DFT results

[r²SCAN] B1 O19 Ta7 (space group Pm): net magnetization = 0.00 Bohr magnetons per atom
[r2SCAN+U] Hf1 Na2 Ni1 O4 (space group C2/c): net magnetization = 0.00 Bohr magnetons per atom
[HSE06+D3] F3 P1 (space group P2_13): net magnetization = 0.00 Bohr magnetons per atom
[r²SCAN] B9 Cd2 N9 (space group P-6): net magnetization = 0.00 Bohr magnetons per atom